crystal  symmetry  system  theory  magnetization M [μ_B/atom]
ordered VSe1.5Te0.5  -  two-dimensional crystal  DFT (r2SCAN)  0.33
MgGe2TiTe5  P3m1  -  DFT (LDA)  0.00